DFT results

DFT-PBE gives a (110)-oriented surface of rubidium hexafluorosilicate (space group #225) (6.1 Å thick) a surface energy of 0.2 J/m2. PET-MAD-S 1.6 (machine-learned potential) gives a (100)-oriented surface of SrPd2As2 (space group #139) (6.7 Å thick) a surface energy of 0.9 J/m2. DFT-r2SCAN gives a (001)-oriented surface of ZrTi4N5 (space group #87) (8.6 Å thick) a surface energy of 1.5 J/m2. DFT-r2SCAN gives the (10-10) surface of HfN (space group P63/mmc) (10.8 Å film) a surface energy of 2.2 J/m2. vdW-DF-C09 gives a (11-20)-oriented surface of CuPt-ordered In2AsSb (6.6 Å thick) (remark: doubtful: it includes the strain energy of another functional's geometry) a surface energy of 0.6 J/m2. DFT-PBE predicts that a (110)-oriented surface of Ga2SbBi (space group #122) (8.9 Å thick) has a surface energy of 0.4 J/m2. DFT-PBE gives a (010)-oriented surface of GaAlN2 (space group #26) (11.0 Å thick) a surface energy of 1.6 J/m2. DFT-PBE gives a (100)-oriented surface of ZrGeTe (space group #129) (3.8 Å thick) a surface energy of 0.7 J/m2. DFT (LDA) gives a (0001)-oriented surface of quartz (silica) (space group #152) (9.1 Å thick) (remark: doubtful: it includes the strain energy of another functional's geometry) a surface energy of 2.5 J/m2. Experiment gives SiO2 (quartz, P3121) a mean surface energy of 0.78 J/m² (powder). PET-OMat-S (machine-learned potential) predicts that a (0001)-oriented surface of beta-tin nitride (space group #176) (3.4 Å thick) has a surface energy of 0.8 J/m2. optB88-vdW gives a (10-10)-oriented surface of NiAs-type PtSn (7.1 Å thick) (remark: doubtful: it includes the strain energy of another functional's geometry) a surface energy of 1.2 J/m2. PET-MAD-S 1.6 (machine-learned potential) predicts that a (100)-oriented surface of PdAg3 (space group #58) (10.0 Å thick) has a surface energy of 1.1 J/m2. vdW-DF gives the (11-20) surface of GaAlO3 (space group R3c) (9.8 Å film) (remark: doubtful: it includes the strain energy of another functional's geometry) a surface energy of 1.7 J/m2. DFT-PBE gives a (11-20)-oriented surface of BeSnAs2 (space group #160) (5.9 Å thick) (remark: doubtful: it includes the strain energy of another functional's geometry) a surface energy of 0.6 J/m2. DFT-PBE gives the (001) surface of HfOS (space group P213) (11.3 Å film) (remark: doubtful: it includes the strain energy of another functional's geometry) a surface energy of 1.5 J/m2. SevenNet-0 (machine-learned potential) gives a (11-20)-oriented surface of stumpflite (PtSb) (6.3 Å thick) a surface energy of 0.7 J/m2. PET-OMAD-S+D3(BJ) (machine-learned potential) predicts that a (100)-oriented surface of sodium orthovanadate (space group #121) (5.0 Å thick) has a surface energy of 1.0 J/m2. DFT-PBEsol predicts that a (10-10)-oriented surface of Hf2TiCN2 (space group #164) (11.0 Å thick) (remark: doubtful: it includes the strain energy of another functional's geometry) has a surface energy of 3.1 J/m2. DFT-PBEsol gives the (110) surface of Cs2Ga2Br3Cl3 (space group Fmm2) (7.5 Å film) a surface energy of 0.1 J/m2. DFT-PBEsol predicts that a (110)-oriented surface of B2 CoGa (space group #221) (10.2 Å thick) (remark: doubtful: it includes the strain energy of another functional's geometry) has a surface energy of 1.8 J/m2. PET-OMAD-S (machine-learned potential) gives the (100) surface of YSc2InN4 (space group I-4m2) (9.3 Å film) a surface energy of 1.0 J/m2. DFT-PBE gives a (010)-oriented surface of scandium tantalate (space group #15) (10.8 Å thick) a surface energy of 0.9 J/m2. PET-MAD-S 1.6 (machine-learned potential) predicts that a (10-10)-oriented surface of TaMoN2 (space group #164) (10.0 Å thick) has a surface energy of 1.8 J/m2. DFT-PBE gives the (100) surface of MgZnO2 (space group Cmmm) (7.9 Å film) a surface energy of 2.7 J/m2.